Computed values

compound, case, method, remark, result
the gas-phase reaction HCl + Si(NH2)(OSiH3)3 → NH3 + SiCl(OSiH3)3, second reactant: a molecular model of an amino group on oxide; surface modeled: silicon oxynitride, transition-state theory with Eckart tunneling on PBE0-D3(BJ)//ωB97X-D3(BJ), "not checked against measurements; overstated, as the saddle lies below the reactants", base-10 logarithm of the limiting high-pressure rate constant k_∞ in cm³ molecule⁻¹ s⁻¹ at 100 °C -15.2; base-10 logarithm of the limiting high-pressure rate constant k_∞ in cm³ molecule⁻¹ s⁻¹ at 200 °C -15.1; base-10 logarithm of the limiting high-pressure rate constant k_∞ in cm³ molecule⁻¹ s⁻¹ at 300 °C -15.0; base-10 logarithm of the limiting high-pressure rate constant k_∞ in cm³ molecule⁻¹ s⁻¹ at 400 °C -14.9
gas-phase reaction Ru(C2H5)Cp(CO)2 + Si(OH)4 → Ru(OSi(OH)3)(C2H5)(CO)2 + CpH, "second reactant: a molecular model of a silanol, in a model with no Si-H; surface modeled: silica", transition-state theory with Eckart tunneling on PW6B95-D3(BJ)//ωB97X-D3(BJ), "not checked against measurements; another of the model's groups binds in the highest saddle, which may lie too low; part of the path wasn't followed, so the barrier may be higher", base-10 logarithm of the limiting high-pressure rate constant k_∞ in cm³ molecule⁻¹ s⁻¹ at 100 °C -33.6; base-10 logarithm of the limiting high-pressure rate constant k_∞ in cm³ molecule⁻¹ s⁻¹ at 200 °C -30.0; base-10 logarithm of the limiting high-pressure rate constant k_∞ in cm³ molecule⁻¹ s⁻¹ at 300 °C -27.6; base-10 logarithm of the limiting high-pressure rate constant k_∞ in cm³ molecule⁻¹ s⁻¹ at 400 °C -26.0
gas-phase protolysis Ni(CH2CHCH2)Cp + HI → NiCpI + CH3CHCH2, -, transition-state theory with Eckart tunneling on ωB97M-V//ωB97X-D3(BJ), "this method missed its lab check on rates; needs a change of spin, so may be far slower", triplet-channel log₁₀[k_∞(100 °C)/(cm³ molecule⁻¹ s⁻¹)] -20.4; triplet-channel log₁₀[k_∞(200 °C)/(cm³ molecule⁻¹ s⁻¹)] -18.5; triplet-channel log₁₀[k_∞(300 °C)/(cm³ molecule⁻¹ s⁻¹)] -17.2; triplet-channel log₁₀[k_∞(400 °C)/(cm³ molecule⁻¹ s⁻¹)] -16.3
gas-phase reaction WF6 + cyclo[OSiH2OSiH2OSiH2] → W(OSiH2OSiH2OSiH2F)F5, second reactant: a molecular model of a siloxane ring of three Si; surface modeled: silica, transition-state theory with Eckart tunneling on r2SCAN-D4//ωB97X-D3(BJ), "not checked against measurements; part of the path wasn't followed, so the barrier may be higher", base-10 logarithm of the limiting high-pressure rate constant k_∞ in cm³ molecule⁻¹ s⁻¹ at 100 °C -24.8; base-10 logarithm of the limiting high-pressure rate constant k_∞ in cm³ molecule⁻¹ s⁻¹ at 200 °C -22.6; base-10 logarithm of the limiting high-pressure rate constant k_∞ in cm³ molecule⁻¹ s⁻¹ at 300 °C -21.2; base-10 logarithm of the limiting high-pressure rate constant k_∞ in cm³ molecule⁻¹ s⁻¹ at 400 °C -20.1
gas-phase abstraction TaH3Cp2 + H → TaH2Cp2 + H2, -, transition-state theory with Eckart tunneling on PW6B95-D3(BJ)//ωB97X-D3(BJ), not checked against measurements; strong spin-orbit coupling is left out, base-10 logarithm of the limiting high-pressure rate constant k_∞ in cm³ molecule⁻¹ s⁻¹ at 100 °C -9.8; base-10 logarithm of the limiting high-pressure rate constant k_∞ in cm³ molecule⁻¹ s⁻¹ at 200 °C -9.8; base-10 logarithm of the limiting high-pressure rate constant k_∞ in cm³ molecule⁻¹ s⁻¹ at 300 °C -9.8; base-10 logarithm of the limiting high-pressure rate constant k_∞ in cm³ molecule⁻¹ s⁻¹ at 400 °C -9.8
gas-phase ligand-exchange reaction BF₃ + BCl₃ → BClF₂ + BCl₂F, -, transition-state theory with Eckart tunneling on ωB97M-V//ωB97X-D3(BJ), not checked against measurements, base-10 logarithm of the limiting high-pressure rate constant k_∞ in cm³ molecule⁻¹ s⁻¹ at 100 °C -22.7; base-10 logarithm of the limiting high-pressure rate constant k_∞ in cm³ molecule⁻¹ s⁻¹ at 200 °C -20.9; base-10 logarithm of the limiting high-pressure rate constant k_∞ in cm³ molecule⁻¹ s⁻¹ at 300 °C -19.7; base-10 logarithm of the limiting high-pressure rate constant k_∞ in cm³ molecule⁻¹ s⁻¹ at 400 °C -18.8
gas-phase ligand exchange Ta((CH3)3CN)(N(CH3)2)3 + Si2H6 → TaH((CH3)3CN)(N(CH3)2)2 + CH3N(CH3)SiH2SiH3, -, transition-state theory with Eckart tunneling on PBE0-D3(BJ)//ωB97X-D3(BJ), not checked against measurements, base-10 logarithm of the limiting high-pressure rate constant k_∞ in cm³ molecule⁻¹ s⁻¹ at 100 °C -20.2; base-10 logarithm of the limiting high-pressure rate constant k_∞ in cm³ molecule⁻¹ s⁻¹ at 200 °C -19.4; base-10 logarithm of the limiting high-pressure rate constant k_∞ in cm³ molecule⁻¹ s⁻¹ at 300 °C -18.8; base-10 logarithm of the limiting high-pressure rate constant k_∞ in cm³ molecule⁻¹ s⁻¹ at 400 °C -18.4
insertion SiCl₄(g) + SiH₂(g) → SiH₂ClSiCl₃(g), -, transition-state theory with Eckart tunneling on PBE0-D3(BJ)//ωB97X-D3(BJ), "the same calculation in ωB97M-V missed its lab check on rates; overstated, as the saddle lies below the reactants; may be far slower at low pressure", base-10 logarithm of the limiting high-pressure rate constant k_∞ in cm³ molecule⁻¹ s⁻¹ at 100 °C -10.3; base-10 logarithm of the limiting high-pressure rate constant k_∞ in cm³ molecule⁻¹ s⁻¹ at 200 °C -10.9; base-10 logarithm of the limiting high-pressure rate constant k_∞ in cm³ molecule⁻¹ s⁻¹ at 300 °C -11.3; base-10 logarithm of the limiting high-pressure rate constant k_∞ in cm³ molecule⁻¹ s⁻¹ at 400 °C -11.5
gas-phase formation of Al(C₂H₅)₂(CH₃O) and C₂H₆ from Al(C₂H₅)₃ and CH₃OH by protonolysis, -, transition-state theory with Eckart tunneling on PBE0-D3(BJ)//ωB97X-D3(BJ), "the same calculation in ωB97M-V missed its lab check on rates; overstated, as the saddle lies below the reactants", base-10 logarithm of the limiting high-pressure rate constant k_∞ in cm³ molecule⁻¹ s⁻¹ at 100 °C -10.9; base-10 logarithm of the limiting high-pressure rate constant k_∞ in cm³ molecule⁻¹ s⁻¹ at 200 °C -11.6; base-10 logarithm of the limiting high-pressure rate constant k_∞ in cm³ molecule⁻¹ s⁻¹ at 300 °C -12.1; base-10 logarithm of the limiting high-pressure rate constant k_∞ in cm³ molecule⁻¹ s⁻¹ at 400 °C -12.4
abstraction AlH(CH₃)₂(g) + CH₃(g) → Al(CH₃)₂(g) + CH₄(g), -, transition-state theory with Eckart tunneling on CCSD(T)//ωB97X-D3(BJ), this method's rates of abstraction were about tenfold off measurements, base-10 logarithm of the limiting high-pressure rate constant k_∞ in cm³ molecule⁻¹ s⁻¹ at 100 °C -15.3; base-10 logarithm of the limiting high-pressure rate constant k_∞ in cm³ molecule⁻¹ s⁻¹ at 200 °C -14.9; base-10 logarithm of the limiting high-pressure rate constant k_∞ in cm³ molecule⁻¹ s⁻¹ at 300 °C -14.6; base-10 logarithm of the limiting high-pressure rate constant k_∞ in cm³ molecule⁻¹ s⁻¹ at 400 °C -14.3
gas-phase ligand-exchange reaction AlH(CH₃)₂ + SiH₂Cl₂ → AlH(CH₃)Cl + SiH₂ClCH₃, -, transition-state theory with Eckart tunneling on CCSD(T)//ωB97X-D3(BJ), not checked against measurements, base-10 logarithm of the limiting high-pressure rate constant k_∞ in cm³ molecule⁻¹ s⁻¹ at 100 °C -26.3; base-10 logarithm of the limiting high-pressure rate constant k_∞ in cm³ molecule⁻¹ s⁻¹ at 200 °C -23.9; base-10 logarithm of the limiting high-pressure rate constant k_∞ in cm³ molecule⁻¹ s⁻¹ at 300 °C -22.4; base-10 logarithm of the limiting high-pressure rate constant k_∞ in cm³ molecule⁻¹ s⁻¹ at 400 °C -21.2
gas-phase reaction Ru(TMM)(CO)₂ + N₂H₄ → Ru(NH₂)₂(TMM)(CO)₂, tmm: trimethylenemethane, transition-state theory with Eckart tunneling on r2SCAN-D4//ωB97X-D3(BJ), "the same calculation in ωB97M-V missed its lab check on rates; spin-contaminated; needs a change of spin, so may be far slower; may be far slower at low pressure; the pair may be trapped as a complex", base-10 logarithm of the bimolecular rate constant in cm³ molecule⁻¹ s⁻¹ for the singlet path at 100 °C in the high-pressure limit -33.4; base-10 logarithm of the bimolecular rate constant in cm³ molecule⁻¹ s⁻¹ for the singlet path at 200 °C in the high-pressure limit -29.4; base-10 logarithm of the bimolecular rate constant in cm³ molecule⁻¹ s⁻¹ for the singlet path at 300 °C in the high-pressure limit -26.7; base-10 logarithm of the bimolecular rate constant in cm³ molecule⁻¹ s⁻¹ for the singlet path at 400 °C in the high-pressure limit -24.8
Cu + SiH₃Cl product channel of the gas-phase CuCl + SiH₃ reaction, -, transition-state theory with Eckart tunneling on CCSD(T)//ωB97X-D3(BJ), "not checked against measurements; in ωB97M-V at 300 °C it's limited by collisions, so only an upper bound; overstated, as the saddle lies below the reactants; its basis overbinds saddles with such heavy atoms, so the barrier is probably too low", base-10 logarithm of the limiting high-pressure rate constant k_∞ in cm³ molecule⁻¹ s⁻¹ at 100 °C -9.3; base-10 logarithm of the limiting high-pressure rate constant k_∞ in cm³ molecule⁻¹ s⁻¹ at 200 °C -9.3; base-10 logarithm of the limiting high-pressure rate constant k_∞ in cm³ molecule⁻¹ s⁻¹ at 300 °C -9.3; base-10 logarithm of the limiting high-pressure rate constant k_∞ in cm³ molecule⁻¹ s⁻¹ at 400 °C -9.2
the gas-phase oxidative addition Ru(CO)3 + CH4 → RuH(CH3)(CO)3, -, transition-state theory with Eckart tunneling on ωB97M-V//ωB97X-D3(BJ), "this method missed its lab check on rates; part of the path wasn't followed, so the barrier may be higher; overstated, as the saddle lies below the reactants; may be far slower at low pressure", base-10 logarithm of the limiting high-pressure rate constant k_∞ in cm³ molecule⁻¹ s⁻¹ at 100 °C -13.0; base-10 logarithm of the limiting high-pressure rate constant k_∞ in cm³ molecule⁻¹ s⁻¹ at 200 °C -13.0; base-10 logarithm of the limiting high-pressure rate constant k_∞ in cm³ molecule⁻¹ s⁻¹ at 300 °C -13.0; base-10 logarithm of the limiting high-pressure rate constant k_∞ in cm³ molecule⁻¹ s⁻¹ at 400 °C -12.9
gas-phase silylation Cu(dmap)2 + SiH4 → Cu(SiH3)(dmap) + Hdmap, "Hdmap: 1-dimethylamino-2-propanol, dmap: 1-dimethylamino-2-propoxide", transition-state theory with Eckart tunneling on PW6B95-D3(BJ)//ωB97X-D3(BJ), not checked against measurements, base-10 logarithm of the limiting high-pressure rate constant k_∞ in cm³ molecule⁻¹ s⁻¹ at 100 °C -25.9; base-10 logarithm of the limiting high-pressure rate constant k_∞ in cm³ molecule⁻¹ s⁻¹ at 200 °C -23.1; base-10 logarithm of the limiting high-pressure rate constant k_∞ in cm³ molecule⁻¹ s⁻¹ at 300 °C -21.3; base-10 logarithm of the limiting high-pressure rate constant k_∞ in cm³ molecule⁻¹ s⁻¹ at 400 °C -20.0
gas-phase protolysis MoH2Cp2 + N2H4 → MoH2(NH2NH)Cp + CpH, -, transition-state theory with Eckart tunneling on r2SCAN-D4//ωB97X-D3(BJ), the same calculation in ωB97M-V missed its lab check on rates, base-10 logarithm of the limiting high-pressure rate constant k_∞ in cm³ molecule⁻¹ s⁻¹ at 100 °C -33.4; base-10 logarithm of the limiting high-pressure rate constant k_∞ in cm³ molecule⁻¹ s⁻¹ at 200 °C -29.4; base-10 logarithm of the limiting high-pressure rate constant k_∞ in cm³ molecule⁻¹ s⁻¹ at 300 °C -26.7; base-10 logarithm of the limiting high-pressure rate constant k_∞ in cm³ molecule⁻¹ s⁻¹ at 400 °C -24.8
gas-phase ligand exchange Ir(acac)(CO)2 + Al(C2H5)3 → Ir(C2H5)(CO)2 + Al(C2H5)2(acac), acac: acetylacetonate, transition-state theory with Eckart tunneling on ωB97M-V//ωB97X-D3(BJ), "not checked against measurements; overstated, as the saddle lies below the reactants", base-10 logarithm of the limiting high-pressure rate constant k_∞ in cm³ molecule⁻¹ s⁻¹ at 100 °C -14.9; base-10 logarithm of the limiting high-pressure rate constant k_∞ in cm³ molecule⁻¹ s⁻¹ at 200 °C -15.2; base-10 logarithm of the limiting high-pressure rate constant k_∞ in cm³ molecule⁻¹ s⁻¹ at 300 °C -15.4; base-10 logarithm of the limiting high-pressure rate constant k_∞ in cm³ molecule⁻¹ s⁻¹ at 400 °C -15.5
vapor-phase conversion of RuO₄ and CO to RuO₃ and CO₂ via oxygen transfer, -, transition-state theory with Eckart tunneling on ωB97M-V//ωB97X-D3(BJ), this method missed its lab check on rates; spin-contaminated; a far lower saddle may exist, base-10 logarithm of the limiting high-pressure rate constant k_∞ in cm³ molecule⁻¹ s⁻¹ at 100 °C -27.5; base-10 logarithm of the limiting high-pressure rate constant k_∞ in cm³ molecule⁻¹ s⁻¹ at 200 °C -24.2; base-10 logarithm of the limiting high-pressure rate constant k_∞ in cm³ molecule⁻¹ s⁻¹ at 300 °C -22.1; base-10 logarithm of the limiting high-pressure rate constant k_∞ in cm³ molecule⁻¹ s⁻¹ at 400 °C -20.5
gas-phase formation of NbF₄I and HF from NbF₅ and HI by protonolysis, -, transition-state theory with Eckart tunneling on ωB97M-V//ωB97X-D3(BJ), this method missed its lab check on rates, base-10 logarithm of the limiting high-pressure rate constant k_∞ in cm³ molecule⁻¹ s⁻¹ at 100 °C -19.8; base-10 logarithm of the limiting high-pressure rate constant k_∞ in cm³ molecule⁻¹ s⁻¹ at 200 °C -18.3; base-10 logarithm of the limiting high-pressure rate constant k_∞ in cm³ molecule⁻¹ s⁻¹ at 300 °C -17.3; base-10 logarithm of the limiting high-pressure rate constant k_∞ in cm³ molecule⁻¹ s⁻¹ at 400 °C -16.6
gas-phase abstraction WH2Cp2 + CH3 → WHCp2 + CH4, -, transition-state theory with Eckart tunneling on ωB97M-V//ωB97X-D3(BJ), not checked against measurements; strong spin-orbit coupling is left out, base-10 logarithm of the limiting high-pressure rate constant k_∞ in cm³ molecule⁻¹ s⁻¹ at 100 °C -13.8; base-10 logarithm of the limiting high-pressure rate constant k_∞ in cm³ molecule⁻¹ s⁻¹ at 200 °C -13.4; base-10 logarithm of the limiting high-pressure rate constant k_∞ in cm³ molecule⁻¹ s⁻¹ at 300 °C -13.2; base-10 logarithm of the limiting high-pressure rate constant k_∞ in cm³ molecule⁻¹ s⁻¹ at 400 °C -13.0
gas-phase reaction Mo(MeCp)(CO)2(NO) + Si(OH)(NH2)3 → Mo(OSi(NH2)3)(CO)2(NO) + MeCpH, second reactant: a molecular model of a silanol on nitride; surface modeled: silicon nitride; MeCpH: 1-methylcyclopentadiene, transition-state theory with Eckart tunneling on PBE0-D3(BJ)//ωB97X-D3(BJ), "not checked against measurements; another of the model's groups binds in the highest saddle, which may lie too low; part of the path wasn't followed, so the barrier may be higher", base-10 logarithm of the limiting high-pressure rate constant k_∞ in cm³ molecule⁻¹ s⁻¹ at 100 °C -25.2; base-10 logarithm of the limiting high-pressure rate constant k_∞ in cm³ molecule⁻¹ s⁻¹ at 200 °C -23.5; base-10 logarithm of the limiting high-pressure rate constant k_∞ in cm³ molecule⁻¹ s⁻¹ at 300 °C -22.4; base-10 logarithm of the limiting high-pressure rate constant k_∞ in cm³ molecule⁻¹ s⁻¹ at 400 °C -21.6
gas-phase silylation TiCpCl3 + Si2H6 → Ti(SiH3)CpCl2 + SiH3Cl, -, transition-state theory with Eckart tunneling on ωB97M-V//ωB97X-D3(BJ), not checked against measurements, base-10 logarithm of the limiting high-pressure rate constant k_∞ in cm³ molecule⁻¹ s⁻¹ at 100 °C -43.4; base-10 logarithm of the limiting high-pressure rate constant k_∞ in cm³ molecule⁻¹ s⁻¹ at 200 °C -37.6; base-10 logarithm of the limiting high-pressure rate constant k_∞ in cm³ molecule⁻¹ s⁻¹ at 300 °C -33.8; base-10 logarithm of the limiting high-pressure rate constant k_∞ in cm³ molecule⁻¹ s⁻¹ at 400 °C -31.1
gas-phase oxidative addition Ru(acac)2(CO) + HCl → RuH(acac)2Cl(CO), acac: acetylacetonate, transition-state theory with Eckart tunneling on r2SCAN-D4//ωB97X-D3(BJ), the same calculation in ωB97M-V missed its lab check on rates; may be far slower at low pressure, base-10 logarithm of the limiting high-pressure rate constant k_∞ in cm³ molecule⁻¹ s⁻¹ at 100 °C -16.8; base-10 logarithm of the limiting high-pressure rate constant k_∞ in cm³ molecule⁻¹ s⁻¹ at 200 °C -16.1; base-10 logarithm of the limiting high-pressure rate constant k_∞ in cm³ molecule⁻¹ s⁻¹ at 300 °C -15.6; base-10 logarithm of the limiting high-pressure rate constant k_∞ in cm³ molecule⁻¹ s⁻¹ at 400 °C -15.2
gas-phase reaction Ru(C2H5)Cp(CO) + cyclo[NHSiH2NHSiH2] → RuH(cyclo[NSiH2NHSiH2])(C2H5)Cp(CO), second reactant: a molecular model of a silazane ring of two Si; surface modeled: silicon nitride, transition-state theory with Eckart tunneling on r2SCAN-D4//ωB97X-D3(BJ), not checked against measurements; a structure keeps a stray imaginary mode, base-10 logarithm of the limiting high-pressure rate constant k_∞ in cm³ molecule⁻¹ s⁻¹ at 100 °C -23.1; base-10 logarithm of the limiting high-pressure rate constant k_∞ in cm³ molecule⁻¹ s⁻¹ at 200 °C -21.5; base-10 logarithm of the limiting high-pressure rate constant k_∞ in cm³ molecule⁻¹ s⁻¹ at 300 °C -20.4; base-10 logarithm of the limiting high-pressure rate constant k_∞ in cm³ molecule⁻¹ s⁻¹ at 400 °C -19.6
gas-phase silylation TiCpCl3 + SiH4 → Ti(SiH3)CpCl2 + HCl, -, transition-state theory with Eckart tunneling on PBE0-D3(BJ)//ωB97X-D3(BJ), not checked against measurements, base-10 logarithm of the limiting high-pressure rate constant k_∞ in cm³ molecule⁻¹ s⁻¹ at 100 °C -38.2; base-10 logarithm of the limiting high-pressure rate constant k_∞ in cm³ molecule⁻¹ s⁻¹ at 200 °C -33.0; base-10 logarithm of the limiting high-pressure rate constant k_∞ in cm³ molecule⁻¹ s⁻¹ at 300 °C -29.6; base-10 logarithm of the limiting high-pressure rate constant k_∞ in cm³ molecule⁻¹ s⁻¹ at 400 °C -27.2
the gas-phase reaction MoO2Br2 + HOSiH2OSiH2OH → MoO(OSiH2OSiH2OH)(OH)Br2, path: proton relay through the neighboring OH; second reactant: a molecular model of a pair of neighbouring silanols; surface modeled: silica, transition-state theory with Eckart tunneling on PBE0-D3(BJ)//ωB97X-D3(BJ), not checked against measurements; the direct proton transfer may be lower, base-10 logarithm of the limiting high-pressure rate constant k_∞ in cm³ molecule⁻¹ s⁻¹ at 100 °C -22.1; base-10 logarithm of the limiting high-pressure rate constant k_∞ in cm³ molecule⁻¹ s⁻¹ at 200 °C -21.1; base-10 logarithm of the limiting high-pressure rate constant k_∞ in cm³ molecule⁻¹ s⁻¹ at 300 °C -20.4; base-10 logarithm of the limiting high-pressure rate constant k_∞ in cm³ molecule⁻¹ s⁻¹ at 400 °C -19.9
gas-phase abstraction MoH2Cp2 + OH → MoHCp2 + H2O, -, transition-state theory with Eckart tunneling on r2SCAN-D4//ωB97X-D3(BJ), "not checked against measurements; overstated, as the saddle lies below the reactants", base-10 logarithm of the limiting high-pressure rate constant k_∞ in cm³ molecule⁻¹ s⁻¹ at 100 °C -9.3; base-10 logarithm of the limiting high-pressure rate constant k_∞ in cm³ molecule⁻¹ s⁻¹ at 200 °C -9.3; base-10 logarithm of the limiting high-pressure rate constant k_∞ in cm³ molecule⁻¹ s⁻¹ at 300 °C -9.6; base-10 logarithm of the limiting high-pressure rate constant k_∞ in cm³ molecule⁻¹ s⁻¹ at 400 °C -9.9
gas-phase abstraction Ru(EtCp)(dmpd) + CH3 → Ru(cyclo[C(CH2CH2)CHCHCHCH])(dmpd) + CH4, "dmpd: 2,4-dimethylpentadienyl", transition-state theory with Eckart tunneling on ωB97M-V//ωB97X-D3(BJ), not checked against measurements, base-10 logarithm of the limiting high-pressure rate constant k_∞ in cm³ molecule⁻¹ s⁻¹ at 100 °C -20.6; base-10 logarithm of the limiting high-pressure rate constant k_∞ in cm³ molecule⁻¹ s⁻¹ at 200 °C -19.2; base-10 logarithm of the limiting high-pressure rate constant k_∞ in cm³ molecule⁻¹ s⁻¹ at 300 °C -18.2; base-10 logarithm of the limiting high-pressure rate constant k_∞ in cm³ molecule⁻¹ s⁻¹ at 400 °C -17.5
bimolecular oxidative-addition reaction between Rh(CH₂CHCH₂)(CO)(g) and NH₃(g) producing RhH(CH₂CHCH₂)(NH₂)(CO)(g), -, transition-state theory with Eckart tunneling on r2SCAN-D4//ωB97X-D3(BJ), the same calculation in ωB97M-V missed its lab check on rates; may be far slower at low pressure; the pair may be trapped as a complex, base-10 logarithm of the limiting high-pressure rate constant k_∞ in cm³ molecule⁻¹ s⁻¹ at 100 °C -14.2; base-10 logarithm of the limiting high-pressure rate constant k_∞ in cm³ molecule⁻¹ s⁻¹ at 200 °C -14.1; base-10 logarithm of the limiting high-pressure rate constant k_∞ in cm³ molecule⁻¹ s⁻¹ at 300 °C -14.0; base-10 logarithm of the limiting high-pressure rate constant k_∞ in cm³ molecule⁻¹ s⁻¹ at 400 °C -13.9
abstraction AlF₃(g) + SiH₃(g) → AlF₂(g) + SiH₃F(g), -, transition-state theory with Eckart tunneling on CCSD(T)//ωB97X-D3(BJ), this method's rates of abstraction were about tenfold off measurements, base-10 logarithm of the limiting high-pressure rate constant k_∞ in cm³ molecule⁻¹ s⁻¹ at 100 °C -16.0; base-10 logarithm of the limiting high-pressure rate constant k_∞ in cm³ molecule⁻¹ s⁻¹ at 200 °C -15.3; base-10 logarithm of the limiting high-pressure rate constant k_∞ in cm³ molecule⁻¹ s⁻¹ at 300 °C -14.8; base-10 logarithm of the limiting high-pressure rate constant k_∞ in cm³ molecule⁻¹ s⁻¹ at 400 °C -14.4
the gas-phase reaction SiCl(CH3)3 + Si(O)(OSiH3)3 → SiCl(CH2)(CH3)2 + Si(OH)(OSiH3)3, "second reactant: a molecular model of a non-bridging oxygen, which is an Si-O radical; surface modeled: silica", transition-state theory with Eckart tunneling on PBE0-D3(BJ)//ωB97X-D3(BJ), "not checked against measurements; overstated, as the saddle lies below the reactants", base-10 logarithm of the limiting high-pressure rate constant k_∞ in cm³ molecule⁻¹ s⁻¹ at 100 °C -13.2; base-10 logarithm of the limiting high-pressure rate constant k_∞ in cm³ molecule⁻¹ s⁻¹ at 200 °C -13.9; base-10 logarithm of the limiting high-pressure rate constant k_∞ in cm³ molecule⁻¹ s⁻¹ at 300 °C -14.4; base-10 logarithm of the limiting high-pressure rate constant k_∞ in cm³ molecule⁻¹ s⁻¹ at 400 °C -14.7
gas-phase ligand-exchange reaction Rh(CH₂CHCH₂)₃ + BH₃ → RhH(CH₂CHCH₂)₂ + BH₂CH₂CHCH₂, -, transition-state theory with Eckart tunneling on r2SCAN-D4//ωB97X-D3(BJ), "not checked against measurements; a lower saddle may exist; overstated, as the saddle lies below the reactants", base-10 logarithm of the limiting high-pressure rate constant k_∞ in cm³ molecule⁻¹ s⁻¹ at 100 °C -14.8; base-10 logarithm of the limiting high-pressure rate constant k_∞ in cm³ molecule⁻¹ s⁻¹ at 200 °C -14.6; base-10 logarithm of the limiting high-pressure rate constant k_∞ in cm³ molecule⁻¹ s⁻¹ at 300 °C -14.5; base-10 logarithm of the limiting high-pressure rate constant k_∞ in cm³ molecule⁻¹ s⁻¹ at 400 °C -14.4